DFT results

Q: What does rev-vdW-DF2 give for the reaction Cu(acac)2* → Cu(acac)* + acac* on Al-terminated θ-CuAl2(001) precovered with 3.8 CH3 per nm² (1.83 nm² cell, acac: acetylacetonate) (remark: this method missed its lab check on clean surfaces' barriers; the barrier may be far too high, as the path may not begin at the reactant's lowest pose; the surface itself rearranges; the layer rearranges into a higher form than its reference, and a lower one may exist; the search may have missed a lower arrangement of the layer; an earlier saddle may be higher)?
A: The E_a,app (from the gas-phase reactant) is -4.00 eV.

Q: What does RPBE//rev-vdW-DF2 give for formation of cyclo[C(CH2CH3)CH2CH2CH2CH2]* and H* from cyclo[CH(CH2CH3)CH2CH2CH2CH2]* on the Ir(111) facet (remark: further bonds break past the saddle)?
A: The E_a,app (from the gas-phase reactant) is 1.24 eV.